Computed values

We ran scalar-relativistic Hartree-Fock on an isolated pair of neutral H and Te atoms (lowest electronic state found, head-on collision, by centre-of-mass energy) (remark: not checked against measurements) and found that its closest-approach distance at 1 eV is 1.243 Å, its closest-approach distance at 3 eV is 1.160 Å, its closest-approach distance at 10 eV is 0.997 Å, its closest-approach distance at 30 eV is 0.791 Å, its closest-approach distance at 100 eV is 0.542 Å and its closest-approach distance at 300 eV is 0.3601 Å.
When an isolated pair of neutral Co and Lu atoms (lowest electronic state found, head-on collision, by centre-of-mass energy) is calculated with scalar-relativistic ωB97M-V (remark: not checked against measurements), the closest-approach distance at 1 eV is 1.745 Å, the closest-approach distance at 3 eV is 1.617 Å, the closest-approach distance at 10 eV is 1.445 Å, the closest-approach distance at 30 eV is 1.260 Å, the closest-approach distance at 100 eV is 1.037 Å and the closest-approach distance at 300 eV is 0.835 Å.
We ran scalar-relativistic Hartree-Fock on the nitrogen–technetium neutral-atom pair in isolation (lowest-lying state found, central collision (b = 0), energy in the centre-of-mass frame) (remark: not checked against measurements) and found that its closest-approach distance at 3000 eV is 0.274 Å.
When the strontium–palladium neutral-atom pair in isolation (lowest-lying state found, central collision (b = 0), energy in the centre-of-mass frame) is calculated with scalar-relativistic LDA (remark: not checked against measurements), the closest-approach distance at 1000 eV is 0.670 Å and the closest-approach distance at 3000 eV is 0.4741 Å.
When the barium–gold neutral-atom pair in isolation (lowest-lying state found, central collision (b = 0), energy in the centre-of-mass frame) is calculated with scalar-relativistic ωB97M-V (remark: not checked against measurements), the closest-approach distance at 1000 eV is 0.780 Å and the closest-approach distance at 3000 eV is 0.575 Å.
We ran scalar-relativistic Hartree-Fock on the aluminum–mercury neutral-atom pair in isolation (lowest-lying state found, central collision (b = 0), energy in the centre-of-mass frame) (remark: not checked against measurements) and found that its closest-approach distance at 1 eV is 2.292 Å, its closest-approach distance at 3 eV is 1.982 Å, its closest-approach distance at 10 eV is 1.649 Å, its closest-approach distance at 30 eV is 1.353 Å, its closest-approach distance at 100 eV is 1.062 Å and its closest-approach distance at 300 eV is 0.816 Å.
We ran scalar-relativistic Hartree-Fock on the oxygen–iron neutral-atom pair in isolation (lowest-lying state found, central collision (b = 0), energy in the centre-of-mass frame) (remark: not checked against measurements) and found that its closest-approach distance at 3000 eV is 0.2336 Å.
When an isolated pair of neutral B and Cs atoms (lowest electronic state found, head-on collision, by centre-of-mass energy) is calculated with scalar-relativistic Hartree-Fock (remark: not checked against measurements; the basis may hold a barely bound electron too tightly), the closest-approach distance at 1000 eV is 0.4171 Å.
When the selenium–yttrium neutral-atom pair in isolation (lowest-lying state found, central collision (b = 0), energy in the centre-of-mass frame) is calculated with scalar-relativistic MP2 (remark: not checked against measurements), the closest-approach distance at 1 eV is 1.842 Å, the closest-approach distance at 3 eV is 1.782 Å, the closest-approach distance at 10 eV is 1.640 Å, the closest-approach distance at 30 eV is 1.423 Å, the closest-approach distance at 100 eV is 1.129 Å and the closest-approach distance at 300 eV is 0.863 Å.
When the oxygen–ruthenium neutral-atom pair in isolation (lowest-lying state found, central collision (b = 0), energy in the centre-of-mass frame) is calculated with scalar-relativistic LDA (remark: not checked against measurements), the closest-approach distance at 1000 eV is 0.4418 Å and the closest-approach distance at 3000 eV is 0.2886 Å.
When the technetium–osmium neutral-atom pair in isolation (lowest-lying state found, central collision (b = 0), energy in the centre-of-mass frame) is calculated with scalar-relativistic LDA (remark: not checked against measurements; lacks spin-orbit coupling, which matters here), the closest-approach distance at 1 eV is 1.602 Å, the closest-approach distance at 3 eV is 1.568 Å, the closest-approach distance at 10 eV is 1.486 Å, the closest-approach distance at 30 eV is 1.352 Å and the closest-approach distance at 100 eV is 1.152 Å.
We ran scalar-relativistic LDA on the nitrogen–vanadium neutral-atom pair in isolation (lowest-lying state found, central collision (b = 0), energy in the centre-of-mass frame) (remark: not checked against measurements) and found that its closest-approach distance at 1000 eV is 0.3462 Å and its closest-approach distance at 3000 eV is 0.2138 Å.
When the titanium–iridium neutral-atom pair in isolation (lowest-lying state found, central collision (b = 0), energy in the centre-of-mass frame) is calculated with scalar-relativistic MP2 (remark: not checked against measurements; lacks spin-orbit coupling, which matters here; far from CCSD(T), as second order isn't enough), the closest-approach distance at 1 eV is 1.478 Å, the closest-approach distance at 3 eV is 1.450 Å, the closest-approach distance at 10 eV is 1.375 Å and the closest-approach distance at 30 eV is 1.247 Å.
When the carbon–osmium neutral-atom pair in isolation (lowest-lying state found, central collision (b = 0), energy in the centre-of-mass frame) is calculated with scalar-relativistic CCSD(T) (remark: not checked against measurements), the closest-approach distance at 1000 eV is 0.4424 Å and the closest-approach distance at 3000 eV is 0.2949 Å.
We ran scalar-relativistic CCSD(T) on an isolated pair of neutral Ag and Lu atoms (lowest electronic state found, head-on collision, by centre-of-mass energy) (remark: not checked against measurements) and found that its closest-approach distance at 1 eV is 2.022 Å, its closest-approach distance at 3 eV is 1.904 Å, its closest-approach distance at 10 eV is 1.691 Å, its closest-approach distance at 30 eV is 1.455 Å, its closest-approach distance at 100 eV is 1.181 Å and its closest-approach distance at 300 eV is 0.948 Å.
When the yttrium–iodine neutral-atom pair in isolation (lowest-lying state found, central collision (b = 0), energy in the centre-of-mass frame) is calculated with scalar-relativistic MP2 (remark: not checked against measurements; less sure, as one determinant describes the pair poorly), the closest-approach distance at 100 eV is 1.261 Å.
When the arsenic–barium neutral-atom pair in isolation (lowest-lying state found, central collision (b = 0), energy in the centre-of-mass frame) is calculated with scalar-relativistic PBE0 (remark: not checked against measurements), the closest-approach distance at 1000 eV is 0.676 Å and the closest-approach distance at 3000 eV is 0.4758 Å.
We ran scalar-relativistic Hartree-Fock on the sulfur–scandium neutral-atom pair in isolation (lowest-lying state found, central collision (b = 0), energy in the centre-of-mass frame) (remark: not checked against measurements) and found that its closest-approach distance at 1000 eV is 0.4539 Å and its closest-approach distance at 3000 eV is 0.2954 Å.
We ran scalar-relativistic r²SCAN on the neon–krypton neutral-atom pair in isolation (lowest-lying state found, central collision (b = 0), energy in the centre-of-mass frame) (remark: this method missed its lab check on noble gases' repulsion below 80 eV) and found that its closest-approach distance at 1000 eV is 0.4517 Å and its closest-approach distance at 3000 eV is 0.2955 Å.
When the nickel–mercury neutral-atom pair in isolation (lowest-lying state found, central collision (b = 0), energy in the centre-of-mass frame) is calculated with scalar-relativistic LDA (remark: not checked against measurements), the closest-approach distance at 1 eV is 1.948 Å, the closest-approach distance at 3 eV is 1.793 Å, the closest-approach distance at 10 eV is 1.601 Å, the closest-approach distance at 30 eV is 1.384 Å, the closest-approach distance at 100 eV is 1.124 Å and the closest-approach distance at 300 eV is 0.886 Å.
We ran scalar-relativistic MP2 on the germanium–ruthenium neutral-atom pair in isolation (lowest-lying state found, central collision (b = 0), energy in the centre-of-mass frame) (remark: not checked against measurements) and found that its closest-approach distance at 30 eV is 1.325 Å and its closest-approach distance at 100 eV is 1.089 Å.
We ran scalar-relativistic MP2 on an isolated pair of neutral Ti and Zn atoms (lowest electronic state found, head-on collision, by centre-of-mass energy) (remark: not checked against measurements) and found that its closest-approach distance at 1000 eV is 0.521 Å and its closest-approach distance at 3000 eV is 0.3593 Å.
We ran scalar-relativistic Hartree-Fock on the magnesium–tin neutral-atom pair in isolation (lowest-lying state found, central collision (b = 0), energy in the centre-of-mass frame) (remark: not checked against measurements) and found that its closest-approach distance at 1000 eV is 0.524 Å and its closest-approach distance at 3000 eV is 0.3527 Å.
When an isolated pair of neutral Be and Mn atoms (lowest electronic state found, head-on collision, by centre-of-mass energy) is calculated with scalar-relativistic r²SCAN (remark: not checked against measurements), the closest-approach distance at 1 eV is 1.673 Å, the closest-approach distance at 3 eV is 1.421 Å, the closest-approach distance at 10 eV is 1.125 Å, the closest-approach distance at 30 eV is 0.889 Å, the closest-approach distance at 100 eV is 0.662 Å and the closest-approach distance at 300 eV is 0.4621 Å.
We ran scalar-relativistic MP2 on the calcium–thallium neutral-atom pair in isolation (lowest-lying state found, central collision (b = 0), energy in the centre-of-mass frame) (remark: not checked against measurements; lacks spin-orbit coupling, which matters here) and found that its closest-approach distance at 1 eV is 2.443 Å, its closest-approach distance at 3 eV is 2.148 Å, its closest-approach distance at 10 eV is 1.806 Å, its closest-approach distance at 30 eV is 1.485 Å and its closest-approach distance at 100 eV is 1.152 Å.
When an isolated pair of neutral Sc and Ti atoms (lowest electronic state found, head-on collision, by centre-of-mass energy) is calculated with scalar-relativistic r²SCAN (remark: not checked against measurements; r2SCAN's free Ti atom has a configuration that isn't the lowest in CCSD(T)), the closest-approach distance at 1 eV is 1.680 Å, the closest-approach distance at 3 eV is 1.571 Å, the closest-approach distance at 10 eV is 1.398 Å, the closest-approach distance at 30 eV is 1.188 Å, the closest-approach distance at 100 eV is 0.924 Å and the closest-approach distance at 300 eV is 0.703 Å.
We ran scalar-relativistic Hartree-Fock on the lanthanum–tungsten neutral-atom pair in isolation (lowest-lying state found, central collision (b = 0), energy in the centre-of-mass frame) (remark: not checked against measurements; lacks spin-orbit coupling, which matters here) and found that its closest-approach distance at 3 eV is 2.065 Å, its closest-approach distance at 10 eV is 1.788 Å, its closest-approach distance at 30 eV is 1.546 Å, its closest-approach distance at 100 eV is 1.268 Å and its closest-approach distance at 300 eV is 1.016 Å.
When the nitrogen–silicon neutral-atom pair in isolation (lowest-lying state found, central collision (b = 0), energy in the centre-of-mass frame) is calculated with scalar-relativistic ωB97M-V (remark: not checked against measurements), the closest-approach distance at 1000 eV is 0.3051 Å.
When an isolated pair of neutral P and Sb atoms (lowest electronic state found, head-on collision, by centre-of-mass energy) is calculated with scalar-relativistic MP2 (remark: not checked against measurements), the closest-approach distance at 1000 eV is 0.566 Å.
When the arsenic–hafnium neutral-atom pair in isolation (lowest-lying state found, central collision (b = 0), energy in the centre-of-mass frame) is calculated with scalar-relativistic LDA (remark: not checked against measurements), the closest-approach distance at 300 eV is 0.892 Å, the closest-approach distance at 1000 eV is 0.665 Å and the closest-approach distance at 3000 eV is 0.4894 Å.
We ran scalar-relativistic LDA on the arsenic–technetium neutral-atom pair in isolation (lowest-lying state found, central collision (b = 0), energy in the centre-of-mass frame) (remark: not checked against measurements) and found that its closest-approach distance at 1 eV is 1.690 Å, its closest-approach distance at 3 eV is 1.640 Å, its closest-approach distance at 10 eV is 1.520 Å, its closest-approach distance at 30 eV is 1.343 Å, its closest-approach distance at 100 eV is 1.097 Å and its closest-approach distance at 300 eV is 0.858 Å.
We ran scalar-relativistic CCSD(T) on the carbon–hafnium neutral-atom pair in isolation (lowest-lying state found, central collision (b = 0), energy in the centre-of-mass frame) (remark: not checked against measurements) and found that its closest-approach distance at 300 eV is 0.635 Å, its closest-approach distance at 1000 eV is 0.4351 Å and its closest-approach distance at 3000 eV is 0.2884 Å.